Calculated properties

F adsorbed on clean W(110), coverage 3.5 nm⁻², reaction HF(g) → F(surface) + 1/2 H2(g), periodic surface cell, 0.85 nm² in area by rev-vdW-DF2//r2SCAN+rVV10 (remark: r2SCAN+rVV10 missed its lab check) → mean ΔE_rxn from zero up to this coverage -1.21 eV
initially bare Cu(111), after adsorbing 4.6 O per nm², reaction 1/2 O2(g) → O(surface), 0.66 nm² cell by rev-vdW-DF2//r2SCAN+rVV10 (remark: r2SCAN+rVV10 missed its lab check) → mean ΔE_rxn from zero up to this coverage -1.66 eV, coverage-averaged reaction energy, 1.5 nm⁻² → this coverage -1.67 eV
I adsorbed on clean Al(110), coverage 8.9 nm⁻², reaction I(g) → I(surface), periodic surface cell, 0.90 nm² in area by RPBE//r2SCAN+rVV10 (remark: r2SCAN+rVV10 missed its lab check; a rebuilt layer, which a real surface needn't reach) → mean ΔE_rxn from zero up to this coverage -2.01 eV
H adsorbed on clean Ni(100), coverage 4.2 nm⁻², reaction 1/2 H2(g) → H(surface), periodic surface cell, 0.96 nm² in area by RPBE//r2SCAN+rVV10 (remark: r2SCAN+rVV10 missed its lab check; a rebuilt layer, which a real surface needn't reach; its electronic state is in doubt) → mean ΔE_rxn from zero up to this coverage -0.44 eV, coverage-averaged reaction energy, 1.0 nm⁻² → this coverage -0.47 eV
HF-covered Si(110):H (one H atop each top-layer Si atom, 1.6 adsorbed HF per nm²), reaction HF(g) → HF(surface, split or whole), periodic surface cell, 1.25 nm² in area by rev-vdW-DF2//r2SCAN+rVV10 (remark: r2SCAN+rVV10 missed its lab check on metals; a rebuilt layer, which a real surface needn't reach) → mean ΔE_rxn from zero up to this coverage -0.90 eV, coverage-averaged reaction energy, 0.8 nm⁻² → this coverage -1.13 eV
initially bare Si0.5Ge0.5(100), with buckled dimers (p(2×2)), after adsorbing 1.6 F per nm², reaction F(g) → F(surface), periodic surface cell, 1.23 nm² in area by r2SCAN+rVV10 (remark: this method missed its lab check on metals; one random arrangement of the alloy) → mean ΔE_rxn from zero up to this coverage -5.49 eV
Cl-adsorbed InP(110) (θ = 8.2 Cl/nm², initially adsorbate-free surface), reaction HCl(g) → Cl(surface) + 1/2 H2(g), periodic surface cell, 1.47 nm² in area by RPBE//r2SCAN+rVV10 (remark: r2SCAN+rVV10 missed its lab check on metals; a rebuilt layer, which a real surface needn't reach) → mean ΔE_rxn from zero up to this coverage -0.43 eV
I/NiSi(010) (coverage 10.6 atoms nm⁻², clean starting surface, Pnma cell with b shortest), reaction I(g) → I(surface), periodic surface cell, 1.13 nm² in area by RPBE//r2SCAN+rVV10 (remark: not checked against measurements; a rebuilt layer, which a real surface needn't reach; the starting surface has a lower form) → mean ΔE_rxn from zero up to this coverage -1.48 eV
N-adsorbed NiAl(110) (θ = 1.1 N/nm², initially adsorbate-free surface), reaction N(g) → N(surface), periodic surface cell, 0.92 nm² in area by r2SCAN+rVV10 (remark: this method missed its lab check) → mean ΔE_rxn from zero up to this coverage -5.33 eV
hydroxylated rutile SnO2(110), with 4.7 terminal OH and 4.7 bridging OH per nm², after replacing 9.3 OH per nm² by Cl, reaction OH(surface) + HCl(g) → Cl(surface) + H2O(g), periodic surface cell, 1.29 nm² in area by rev-vdW-DF2//r2SCAN+rVV10 (remark: not checked against measurements; sensitive to the slab's thickness) → mean ΔE_rxn from zero up to this coverage 0.03 eV, coverage-averaged reaction energy, 7.0 nm⁻² → this coverage 0.46 eV
initially clean (101̄0) surface of AlN after 1.1 N per nm² have each been replaced by 3 F, reaction N(surface) + 3/2 F2(g) → 3 F(surface) + 1/2 N2(g), periodic surface cell, 0.93 nm² in area by RPBE//r2SCAN+rVV10 (remark: not checked against measurements) → mean ΔE_rxn from zero up to this coverage -13.51 eV
hydroxyl-terminated cubic bixbyite In₂O₃(111) carrying 3.4 bridging OH groups per nm², after 1.1 OH groups per nm² were each replaced by one Br, reaction OH(surface) + 1/2 Br2(g) → Br(surface) + 1/2 O2(g) + 1/2 H2(g), periodic surface cell, 1.78 nm² in area by RPBE//r2SCAN+rVV10 (remark: not checked against measurements) → mean ΔE_rxn from zero up to this coverage 0.86 eV
Cl adsorbed on clean Ag(100), coverage 9.0 nm⁻², reaction HCl(g) → Cl(surface) + 1/2 H2(g), periodic surface cell, 1.33 nm² in area by rev-vdW-DF2//r2SCAN+rVV10 (remark: r2SCAN+rVV10 missed its lab check; a rebuilt layer, which a real surface needn't reach) → mean ΔE_rxn from zero up to this coverage -0.59 eV
β-Si₃N₄(101̄0) after exchange of 4.5 N/nm² for F at a F:N ratio of 3:1, starting from the bare surface, reaction N(surface) + 3/2 F2(g) → 3 F(surface) + 1/2 N2(g), periodic surface cell, 1.32 nm² in area by r2SCAN+rVV10 (remark: not checked against measurements; a rebuilt layer, which a real surface needn't reach) → mean ΔE_rxn from zero up to this coverage -13.32 eV
Cl adsorbed on clean Ru(0001), coverage 11.9 nm⁻², reaction 1/2 Cl2(g) → Cl(surface), periodic surface cell, 0.76 nm² in area by RPBE//r2SCAN+rVV10 (remark: r2SCAN+rVV10 missed its lab check) → mean ΔE_rxn from zero up to this coverage -1.19 eV, coverage-averaged reaction energy, 7.9 nm⁻² → this coverage -0.22 eV
S adsorbed on clean Mo(110), coverage 3.6 nm⁻², reaction 1/2 S2(g) → S(surface), periodic surface cell, 0.84 nm² in area by r2SCAN+rVV10 (remark: this method missed its lab check) → mean ΔE_rxn from zero up to this coverage -4.13 eV, coverage-averaged reaction energy, 1.2 nm⁻² → this coverage -4.20 eV